DFT results

Task: estimate the DFT-r2SCAN result for Ca₃Al₂O₆ (I4/mmm, No. 139).
Answer: percent change of axes for 1 percent of volume (a) 0.31 and percent change of axes for 1 percent of volume (c) 0.39